With DFT (PBEsol), we obtain for RuCrP2 in Pmc21 a formation energy from the elements of -0.6 eV atom⁻¹.

Calculations on CoFe₃Ni₄Pt₄ in Pmm2 with DFT (PBEsol) yield a unit-cell parameter a of 3.685 Å, a cell parameter along the b axis of 3.696 Å, a cell parameter along the c axis of 10.90 Å, a theoretical density of 13.89 g cm⁻³, a mean nearest-neighbour distance of 2.568 Å and a shortest bond length from Pt to its first coordination sphere of 2.553 Å.